DFT results

optB86b-vdW run on Cd2OS [P3m1, #156], +2.4% biaxial strain in the (0001) plane finished: energy relative to the unstrained structure = 6.535 meV atom⁻¹, mean in-plane stress (negative in compression) = 2.106 GPa
GGA-PBE run on Sr3Ti2SnO9 [P4/mmm, #123], +4.5% biaxial strain in the (001) plane, other dimensions held finished: energy relative to the unstrained structure = 52.42 meV atom⁻¹, mean in-plane stress (negative in compression) = 13.25 GPa
PET-OMat-S (machine-learned potential) run on AgCuCd [Imma, #74], -1.5% uniaxial strain along [001] finished: energy relative to the unstrained structure = 0.460 meV atom⁻¹, axial stress under uniaxial loading (tensile positive) = -0.596 GPa
r²SCAN run on HfZr2TiO8 [C222, #21], +1% biaxial strain in the (001) plane finished: energy relative to the unstrained structure = 1.420 meV atom⁻¹, mean in-plane stress (negative in compression) = 1.887 GPa
PET-OMat-S (machine-learned potential) run on Nb2CN [C2/m, #12], -1.5% biaxial strain in the (001) plane finished: energy relative to the unstrained structure = 9.394 meV atom⁻¹, mean in-plane stress (negative in compression) = -9.184 GPa
GFN1-xTB (tight binding) run on Ti3VC2N2 [Cm, #8], -3.6% biaxial strain in the (001) plane, other dimensions held finished: energy relative to the unstrained structure = 44.76 meV atom⁻¹, mean in-plane stress (negative in compression) = -24.82 GPa
PET-MAD-S 1.6 (machine-learned potential) run on ordered Si0.5Ge0.25Sn0.25 [P3m1, #156], +1.2% biaxial strain in the (10-10) plane finished: energy relative to the unstrained structure = 3.192 meV atom⁻¹, mean in-plane stress (negative in compression) = 1.669 GPa
MACE-MPA-0 (machine-learned potential) run on orthorhombic nickel monogermanide, +1.6% uniaxial strain along [100] finished: energy relative to the unstrained structure = 0.964 meV atom⁻¹, axial stress under uniaxial loading (tensile positive) = 1.417 GPa
MACE-MPA-0 (machine-learned potential) run on ordered Na0.5Li0.5Te [P63/mmc, #194], +1.5% biaxial strain in the (0001) plane, other dimensions held finished: energy relative to the unstrained structure = 2.387 meV atom⁻¹, mean in-plane stress (negative in compression) = 0.870 GPa
DFT-LDA run on Pb4SeSTe2 [P4/mmm, #123], +4.5% shear strain between [001] and [110] finished: energy relative to the unstrained structure = 2.628 meV atom⁻¹, τ = 0.660 GPa
DFT-LDA run on epsilon-indium(II) selenide, +3% biaxial strain in the (0001) plane, other dimensions held finished: energy relative to the unstrained structure = 13.79 meV atom⁻¹, mean in-plane stress (negative in compression) = 2.493 GPa
GGA-PBEsol run on ordered Ga0.75Al0.25N [P3m1, #156], +1.2% biaxial strain in the (10-10) plane finished: energy relative to the unstrained structure = 3.785 meV atom⁻¹, mean in-plane stress (negative in compression) = 4.593 GPa
SevenNet-l3i5 (machine-learned potential) run on ThTc2Si2 [I4/mmm, #139], -1.6% biaxial strain in the (001) plane finished: energy relative to the unstrained structure = 4.517 meV atom⁻¹, mean in-plane stress (negative in compression) = -2.489 GPa
PET-OMAD-S (machine-learned potential) run on Cd2SeTe [R3m], +1% biaxial strain in the (0001) plane finished: energy relative to the unstrained structure = 1.436 meV atom⁻¹, mean in-plane stress (negative in compression) = 0.739 GPa
PET-OMat-S (machine-learned potential) run on PtAu [P-6m2, #187], +1% uniaxial strain along [0001], other dimensions held finished: energy relative to the unstrained structure = 1.162 meV atom⁻¹, axial stress under uniaxial loading (tensile positive) = 2.183 GPa
PBE+D3(BJ) run on Cd2ZnCl6 [C2/m, #12], +1.6% biaxial strain in the (010) plane, other dimensions held finished: energy relative to the unstrained structure = 1.526 meV atom⁻¹, mean in-plane stress (negative in compression) = 0.773 GPa